First-principles data

formula; space group; system; functional; remark; result
m-ZrO2; -; C–Nb complex (CO–NbZr); HSE; "C_O–Nb_Zr(+7) may not be converged; C_O(+6) may not be converged"; binding energy E_b for C_O^6+ + Nb_Zr^+ → (C_O–Nb_Zr)^7+ (energy released on pairing) -0.80 eV
monoclinic HfO2; P21/c, No. 14; Al–Li complex (Al_Hf–Li_i); PBE0; -; "binding energy E_b for Al_Hf^0 + Li_i^+ → (Al_Hf–Li_i)^+ (energy released on pairing) 0.94 eV; binding energy E_b for Al_Hf^- + Li_i^+ → (Al_Hf–Li_i)^0 (energy released on pairing) 1.16 eV"
ZnGaInO4; P2/m, No. 10; Zn–H complex (Zn_Ga–H_i), ordered alloy; PBE0; -; "binding energy E_b for Zn_Ga^0 + H_i^+ → (Zn_Ga–H_i)^+ (energy released on pairing) 0.12 eV; binding energy E_b for Zn_Ga^- + H_i^+ → (Zn_Ga–H_i)^0 (energy released on pairing) 0.62 eV"
corundum (Al2O3); -; Ca–Cl complex (CaAl–ClO); HSE; -; "binding energy E_b for Ca_Al^+ + Cl_O^+ → (Ca_Al–Cl_O)^2+ (energy released on pairing) 0.54 eV; binding energy E_b for Ca_Al^0 + Cl_O^+ → (Ca_Al–Cl_O)^+ (energy released on pairing) 0.87 eV; binding energy E_b for Ca_Al^- + Cl_O^+ → (Ca_Al–Cl_O)^0 (energy released on pairing) 1.02 eV"
hafnon (HfSiO4); -; Si–Y complex (SiHf–YHf); HSE; "the host may rearrange around Si_Hf–Y_Hf(+1); the host may rearrange around Si_Hf(+2)"; binding energy E_b for p-type limit, E_F = E_v (energy released on pairing) 0.54 eV
zinc-blende GaSb; F-43m; Be on Ga's site next to a vacancy of Sb; HSE; v_Sb can rearrange into a lower defect; "binding energy E_b for Be_Ga^- + Vac_Sb^+ + 2 h⁺ → (Be_Ga–Vac_Sb)^2+ (energy released on pairing) 0.62 eV; binding energy E_b for Be_Ga^- + Vac_Sb^+ → (Be_Ga–Vac_Sb)^0 (energy released on pairing) 0.40 eV"
zinc-blende GaAs; F-43m, No. 216; In–In complex (InGa–InGa); HSE; -; binding energy E_b for In_Ga^0 + In_Ga^0 → (In_Ga–In_Ga)^0 (energy released on pairing) -0.02 eV
ZrHfO4; Pc, No. 7; Ga–La complex (GaHf–LaZr), ordered alloy; HSE; -; binding energy E_b for Ga_Hf^- + La_Zr^- → (Ga_Hf–La_Zr)^2- (energy released on pairing) 0.06 eV
β-Si3N4; P63/m, No. 176; C–O complex (C_N–O_i); HSE; -; "binding energy E_b for C_N^+ + O_i^+ → (C_N–O_i)^2+ (energy released on pairing) 2.59 eV; binding energy E_b for C_N^+ + O_i^0 → (C_N–O_i)^+ (energy released on pairing) 2.06 eV; binding energy E_b for C_N^0 + O_i^0 → (C_N–O_i)^0 (energy released on pairing) 1.90 eV; binding energy E_b for C_N^- + O_i^0 → (C_N–O_i)^- (energy released on pairing) 2.53 eV"
tetragonal rutile SnO2; -; F–Ga complex (FO–GaSn); HSE; -; "binding energy E_b for p-type limit, E_F = E_v (energy released on pairing) 0.13 eV; binding energy E_b for E_F = E_v + E_g/2 (energy released on pairing) 0.79 eV; binding energy E_b for n-type limit, E_F = E_c (energy released on pairing) 0.79 eV; binding energy E_b for neutral defects (energy released on pairing) 2.95 eV"
wurtzite GaN; P63mc; Mg on Ga's site next to S on N's site; HSE; -; binding energy E_b for Mg_Ga^- + S_N^+ → (Mg_Ga–S_N)^0 (energy released on pairing) 0.64 eV
diamond cubic Si; -; Te–C complex (Te_Si–C_i); HSE; the host may rearrange around Te_Si–C_i(+1); binding energy E_b for E_F = E_v + E_g/2 (energy released on pairing) 1.07 eV